DFT results

SiC in F-43m (in tension along [210], other stresses relaxed) was studied in DFT-r2SCAN, where its lowest phonon frequency (over a small supercell's wavevectors without the translations, negative if imaginary, at 22.5% tensile strain) equals 6.77 THz.